orthorhombic CaLaRuNi (space group Amm2) / DFT (LDA) / volume per atom 21.4 Å3/atom
tetragonal ordered Sc0.25In0.25Al0.5N (space group P-4m2), +2.4% isotropic strain within the (001) plane / DFT (LDA) / theoretical Eg 1.95 eV
CsCl-type PdCu, -1% isotropic strain within the (111) plane / DFT (LDA) / min. optical phonon freq. at Γ (imag. as negative) 225.1 1/cm
GaAlBi2 (space group I-42d) / DFT-r2SCAN / volume per atom 32.2 Å3/atom
B6Sb5P (space group P31m), +1.5% shear strain between [11-20] and [0001] / DFT-r2SCAN / min. optical phonon freq. at Γ (imag. as negative) 103.5 1/cm
orthorhombic Ag3Sb (space group Pmmn) / DFT-PBEsol / mean density of states in a window of roughly ±0.4 eV centred on EF 0.243 states/eV per atom
CaSc2ZrO6 (space group R3), at 2.5 GPa / DFT-r2SCAN / relative volume variation -1.512 %
rhombohedral RbLaSTe (space group R3m) / DFT-PBEsol / min. optical phonon freq. at Γ (imag. as negative) 64.93 1/cm / average lattice thermal conductivity at 300 K 1.908 W m-1 K-1 / phonon thermal conductivity perpendicular to the c-axis at 300 K 2.271 W m-1 K-1 / phonon thermal conductivity along the c-axis at 300 K 1.180 W m-1 K-1 / isotropic average of the lattice thermal conductivity tensor at 300 K in the absence of isotopic disorder 1.925 W m-1 K-1
Ti5Mo3 (space group P4/mmm) / DFT-PBEsol / volume per atom 15.8 Å3/atom
rhombohedral Cd4Hg3S6Se (space group R3m) / DFT-r2SCAN / unit cell dimension a 4.197 Å / unit cell dimension c 71.93 Å / mass per unit volume 6.004 g/cc / mean NN distance 2.559 Å / shortest bond length from Cd to its first coordination sphere 2.547 Å / maximum first-shell bond length around cadmium 2.557 Å
tetragonal Ba4Zn (space group I4/m) / DFT-r2SCAN / mass per unit volume 4.003 g/cc / mean NN distance 3.504 Å / unit cell dimension a 11.00 Å / unit cell dimension c 4.213 Å / average distance from the Ba site to its 2 nearest neighbors 3.504 Å
infinite-layer SrCuO2 (space group P4/mmm), +1.6% biaxial strain in the (001) plane / DFT-HSE06 / min. optical phonon freq. at Γ (imag. as negative) 143.3 1/cm
trigonal Y3PBi2 (space group P-3m1) / DFT-HSE06 / compression modulus 68 GPa
tetragonal ordered NaBa0.5Sr0.5As (space group P-4m2) / PET-OMat-S+D3(BJ) (machine-learned potential) / ΔE_mix vs. F-43m NaSrAs and F-43m NaBaAs 5.732 meV/atom
B1 zinc monoxide, uniaxial [001] strain of +1% / DFT-HSE06 / theoretical smallest valence-to-conduction band gap at the same k-point 3.845 eV / E(ε) − E(0) 0.411 meV/atom / stress along the uniaxial loading direction (positive for tension) 1.337 GPa; vs experiment: unstrained ZnO (P63mc): band gap = 3.2 eV (300 K)
BaAl2PbO6 (space group R-3) / HISS / theoretical Eg 5.09 eV